Simulation summary

Compound	Case	Method	Remark	Result
adsorbate-free (111) surface of CoSi2 whose outermost trilayer is Si-Co-Si	inhibitor layer of aniline (bound by aniline → C6H6N* + H*), 1.10 nm² cell	rev-vdW-DF2//r2SCAN+rVV10	r2SCAN+rVV10 missed its lab check on layers' densities and losses	saturation coverage (until sites run out or further molecules gain over 0.6 eV less than the first) 3.6 molecules per nm²
pristine Ru(0001)	reaction C5H14NSi* → CH2* + C4H12NSi* at a full inhibitor layer of (dimethylamino)trimethylsilane (bound by SiMe3(NMe2) → SiC5H14N* + ½ H2; 1.9 per nm²), 1.57 nm² cell	r2SCAN+rVV10	this method missed its lab check on layers' densities and losses; a lower path may exist	activation barrier 0.25 eV
a-SiO2 with an OH site density of 4.1 sites/nm²	H2 adsorbed on a full inhibitor layer of butyltrihydroxysilane (bound by Si(nBu)(OH)3 + H* → SiC4H11O2* + H2O; 2.8 per nm²), 1.45 nm² cell	transition-state theory on rev-vdW-DF2//r2SCAN+rVV10	r2SCAN+rVV10 missed its lab check on layers' densities and losses; one patch of a glass that a learned potential made; the slab has a lower form	log10 of the rate constant of molecular desorption in s⁻¹ (150 °C) 12.6; log10 of the rate constant of molecular desorption in s⁻¹ (250 °C) 12.6; log10 of the rate constant of molecular desorption in s⁻¹ (350 °C) 12.6; log10 of the rate constant of molecular desorption in s⁻¹ (450 °C) 12.6
Co(0001), with a full layer of H in fcc hollows	reaction Ru(tmm)(CO)3 → Ru(tmm)(CO)2* + CO* (Ru(tmm)(CO)3 = tricarbonyl(trimethylenemethane)ruthenium), 0.84 nm² cell, gas at 10 Pa	transition-state theory on rev-vdW-DF2//r2SCAN+rVV10	this method missed its lab check on sticking probabilities; a by-product's leaving isn't counted; a lower path may exist; another reaction may be faster; the product can fall back, so it assumes a further step that takes 1 s	log10 of the net rate per site in s⁻¹, ignoring competing reactions (150 °C) -23.3; log10 of the net rate per site in s⁻¹, ignoring competing reactions (250 °C) -19.2; log10 of the net rate per site in s⁻¹, ignoring competing reactions (350 °C) -17.0; log10 of the net rate per site in s⁻¹, ignoring competing reactions (450 °C) -16.0
pristine Cu(111)	reaction HfCl4 → HfCl3* + Cl* at a full inhibitor layer of isopropanol (bound by iPrOH → C3H7O* + ½ H2; 3.4 per nm²), 1.48 nm² cell, gas at 10 Pa	transition-state theory on r2SCAN+rVV10	not checked against measurements; from a constrained structure, not a true saddle; includes a rearrangement of the surface; the inhibitors move aside, over an unknown barrier; the top may be a constrained point on the way into the layer; with estimated vibrations	log10 of the net rate per site in s⁻¹, ignoring competing reactions (150 °C) 2.2; log10 of the net rate per site in s⁻¹, ignoring competing reactions (250 °C) 1.9; log10 of the net rate per site in s⁻¹, ignoring competing reactions (350 °C) 1.7
pristine Mo(110)	reaction Hf(MeCp)2Me2 → Hf(MeCp)2Me* + Me* (Hf(MeCp)2Me2 = dimethylbis(methylcyclopentadienyl)hafnium), 1.12 nm² cell	r2SCAN+rVV10	this method missed its lab check on barriers; from a constrained structure, not a true saddle; the adsorbed molecule has a nearly broken bond	activation barrier (from the adsorbed state) 1.01 eV
(0001) facet of hexagonal La2O3 bearing 10.0 hydroxyl (OH) groups per square nanometer	reaction [C4H9S]* + HfCl4 → Cl* + [C4H9S]HfCl3 at a full inhibitor layer of butanethiol (bound by BuSH + OH* → C4H9S* + H2O; 5.8 per nm²), less one molecule per cell,, 1.20 nm² cell	r2SCAN+rVV10	not checked against measurements; other bonds change too; the slab has a lower form; the surface has many forms, and lower ones may exist	reaction energy (from the separated reactants to the separated products) 0.37 eV
a-HfO2 with an OH site density of 6.7 sites/nm²	reaction O-H* + Hf(NMe2)4 → O-Hf(NMe2)3* + HNMe2 (Hf(NMe2)4 = tetrakis(dimethylamido)hafnium) at a full inhibitor layer of butanoic acid (bound by nPrCOOH + OH* → C4H7O2* + H2O; 5.0 per nm²), less one molecule per cell,, 1.19 nm² cell	ωB97M-V//r2SCAN+rVV10	not checked against measurements; a surface atom is drawn up, over an unknown barrier; one patch of a glass that a learned potential made	reaction energy (from the separated reactants to the adsorbed products) -1.03 eV; reaction energy (from the separated reactants to the separated products) -0.36 eV
bare Pt(111)	reaction MoCl5 → MoCl4* + Cl* at a full inhibitor layer of butanal (bound by butanal → C4H7O* + ½ H2; 5.4 per nm²), 1.67 nm² cell, gas at 10 Pa	transition-state theory on rev-vdW-DF2//r2SCAN+rVV10	not checked against measurements; a product has no bond to the surface, and might desorb; the inhibitors move aside, over an unknown barrier; the reference layer relaxed to a lower form; with estimated vibrations	log10 of the reverse rate constant in s⁻¹ (400 °C) 4.2
a-TiO2 with an OH site density of 4.1 sites/nm²	Mo(C6H6)2 adsorbed, 1.46 nm² cell	r2SCAN+rVV10	an electron probably moves on adsorption; one patch of a glass that a learned potential made; the adsorbed molecule is an ion	shortest distance from the molecule's Mo to the surface's H 2.95 Å; net Bader charge of the adsorbed molecule 0.54 e
a-InGaZnO4 with an OH site density of 6.9 sites/nm²	reaction Ru(dmbd)(CO)3 → RuC9H10O3* (in which its C bonds to the surface's O; Ru(dmbd)(CO)3 = tricarbonyl(2,3-dimethylbutadiene)ruthenium), 1.16 nm² cell	rev-vdW-DF2//r2SCAN+rVV10	r2SCAN+rVV10 missed its lab check on barriers; one patch of a glass that a learned potential made; the slab has a lower form	activation barrier (from the adsorbed state) 0.90 eV; transition-state energy (relative to the separated reactants) 0.17 eV
pristine W(110)	methoxo(methyl)bis(methylcyclopentadienyl)hafnium adsorbed on a full inhibitor layer of aniline (bound by aniline → C6H6N* + ½ H2; 2.7 per nm²), less one molecule per cell,, 1.48 nm² cell	transition-state theory on optB88-vdW//r2SCAN+rVV10	not checked against measurements; with estimated vibrations	Arrhenius activation energy of molecular desorption (250 °C) 1.17 eV; log10 of the rate constant of molecular desorption in s⁻¹ (150 °C) 4.8; log10 of the rate constant of molecular desorption in s⁻¹ (250 °C) 7.5; log10 of the rate constant of molecular desorption in s⁻¹ (350 °C) 9.3
dimerized Si(100)-(2×1) surface saturated with one H atom per dimer atom	reaction Si-H* + NiCp2 → Si-Ni(C5H5)* + CpH (NiCp2 = bis(cyclopentadienyl)nickel), 1.18 nm² cell	r2SCAN+rVV10	-	length of the new Ni-Si bond in the product 2.28 Å
bare (100) face of TiN	reaction MoCl5 → MoCl5* (between the inhibitors) at a full inhibitor layer of benzenethiol (bound by PhSH → C6H5S* + ½ H2; 2.8 per nm²), 1.78 nm² cell	r2SCAN+rVV10	not checked against measurements; a lower path may exist; the inhibitors move aside, over an unknown barrier; the top may be a constrained point on the way into the layer	transition-state energy (relative to the separated reactants) -0.83 eV; activation barrier (from the adsorbed state) 2.31 eV
a-Al2O3 with an OH site density of 7.2 sites/nm²	reaction O-H* + MoO2Cl2 → O-MoO2Cl* + HCl at a full inhibitor layer of pinacolborane (bound by HBpin + H* → BC6H12O2* + H2; 2.7 per nm²), less one molecule per cell,, 1.11 nm² cell, gas at 10 Pa	transition-state theory on ωB97M-V//r2SCAN+rVV10	not checked against measurements; one patch of a glass that a learned potential made; other bonds change too; the slab has a lower form; with estimated vibrations	log10 of the net rate per site in s⁻¹, ignoring competing reactions (250 °C) 2.7; log10 of the net rate per site in s⁻¹, ignoring competing reactions (400 °C) 2.5; log10 of the net rate per site in s⁻¹, ignoring competing reactions (550 °C) 1.9
amorphous MoO3 with 4.1 OH per nm² (a model of molybdenum's native oxide)	reaction C2H3O2* + H2 → AcOH + H* at a full inhibitor layer of acetic acid (bound by AcOH + OH* → C2H3O2* + H2O; 4.1 per nm²), 1.46 nm² cell	HSE06-D3(BJ)//r2SCAN+rVV10	r2SCAN+rVV10 missed its lab check on layers' densities and losses; from a constrained structure, not a true saddle; one patch of a glass that a learned potential made; the reference surface relaxed to a lower form	activation barrier (from the adsorbed state) 0.97 eV; transition-state energy (relative to the separated reactants) 0.89 eV
model of the native oxide film on cobalt, wurtzite CoO(0001) with bridging OH at a surface density of 5.7 nm⁻²	reaction Ru(tmm)(CO)3 → C7H5O3Ru* + H* (by C-H scission, and then H2O leaves to the gas; Ru(tmm)(CO)3 = tricarbonyl(trimethylenemethane)ruthenium) at a full inhibitor layer of aniline (bound by aniline + OH* → C6H6N* + H2O; 3.6 per nm²), 1.40 nm² cell	optB88-vdW//r2SCAN+rVV10	not checked against measurements; from a constrained structure, not a true saddle; this method nearly closes the oxide's gap	transition-state energy (relative to the separated reactants) 1.03 eV; activation barrier (from the adsorbed state) 1.84 eV; shift of the transition-state energy by the inhibitor (inhibited less uninhibited surface, each at its best site) 0.83 eV
hydroxylated m-ZrO2(-111), bridging OH coverage 4.5 nm⁻²	reaction [C4H10O3P]H* + Hf(NMe2)4 → [C4H10O3P]Hf(NMe2)3* + HNMe2 (Hf(NMe2)4 = tetrakis(dimethylamido)hafnium) at a full inhibitor layer of butylphosphonic acid (bound by BuPO3H2 + OH* → PC4H10O3* + H2O; 4.5 per nm²), less one molecule per cell,, 1.33 nm² cell, gas at 10 Pa	transition-state theory on rev-vdW-DF2//r2SCAN+rVV10	not checked against measurements; a chelated product may be lower; the reference layer relaxed to a lower form; the top may be a constrained point on the way into the layer; with estimated vibrations	log10 of the net rate per site in s⁻¹, ignoring competing reactions (150 °C) 1.8; log10 of the net rate per site in s⁻¹, ignoring competing reactions (250 °C) 0.6; log10 of the net rate per site in s⁻¹, ignoring competing reactions (350 °C) -0.1
amorphous WO3 with 4.1 OH per nm² (a model of tungsten's native oxide), carrying the product of O-H* + Ru(tmm)(CO)3 → O-Ru(CO)3(tmm·H)*	reaction Ru(CO)3(tmm·H)* + H2 → RuH(CO)3* + tmm·H2, 1.46 nm² cell	HSE06-D3(BJ)//r2SCAN+rVV10	not checked against measurements; one patch of a glass that a learned potential made	reaction energy (from the separated reactants to the adsorbed products) -0.69 eV; reaction energy (from the separated reactants to the separated products) -0.28 eV; desorption energy of the gaseous product 0.41 eV
bare NiSi(010), in the setting Pnma, whose b is the shortest axis	MoCl5 adsorbed on a full inhibitor layer of butanethiol (bound by BuSH → C4H9S* + H*; 4.4 per nm²), 1.13 nm² cell	optB88-vdW//r2SCAN+rVV10	not checked against measurements; the adsorbed precursor is ionized, so this holds only at about one per cell; the slab has a lower form	molecular adsorption energy (negative if bound) -1.61 eV
bare Cu(111) compared with AlN(0001) terminated on its top Al atoms by NH2 (three sites in four) and NH3 (one site in four)	initial uptake of tetraisopropoxohafnium with no inhibitor, precursor at 10 Pa	transition-state theory on rev-vdW-DF2//r2SCAN+rVV10 (no better than guessing on published processes)	this method missed its lab check on sticking probabilities; first steps on ideal surfaces, not a film's selectivity; the limits are for a further step that takes 1 s or no time; this approach missed its lab check on selectivity; uptake on AlN may be too low; uptake on Cu(111) may be too high	lower limit of log10 of the uptake rate on Cu(111) over that on AlN (150 °C) 7.5; lower limit of log10 of the uptake rate on Cu(111) over that on AlN (250 °C) 6.5; lower limit of log10 of the uptake rate on Cu(111) over that on AlN (350 °C) 5.8
bare Mo(110) versus aminated monoclinic HfO2(001), with 3.8 bridging NH2 and 3.8 bridging OH per nm²	initial uptake of MoCl5 with no inhibitor, precursor at 10 Pa	transition-state theory on r2SCAN+rVV10 (no better than guessing on published processes)	this method missed its lab check on sticking probabilities; first steps on ideal surfaces, not a film's selectivity; the slab has a lower form; this approach missed its lab check on selectivity; uptake on Mo(110) may be too high	log10 of the uptake rate on Mo(110) over that on nitrided HfO2 (250 °C) 0.0; log10 of the uptake rate on Mo(110) over that on nitrided HfO2 (400 °C) 0.0; log10 of the uptake rate on Mo(110) over that on nitrided HfO2 (550 °C) 0.0
AlN(0001), with NH2 on three in four of the top Al atoms and NH3 on the rest, carrying the product of Ru(chd)(CO)3 → Ru(chd)(CO)2* + CO	reaction Ru(chd)(CO)2* + H2 → RuH(CO)2(chd·H)*, 1.00 nm² cell	r2SCAN+rVV10	the polar slab has an unscreened field; the surface rearranged as it relaxed	Bader charge of the reacting Ru atom at the transition state 0.77 e; Bader charge of the reacting C atom at the transition state -0.16 e
θ-TaN(0001) with every next-layer N site taken by NH	reaction N-H* + MoO2Cl2 → N-MoOCl2(OH)*, 0.89 nm² cell	optB88-vdW//r2SCAN+rVV10	r2SCAN+rVV10 missed its lab check on barriers; crowded by its periodic images; its electronic state is in doubt; the adsorbed molecule is an ion	activation barrier (from the adsorbed state) 1.05 eV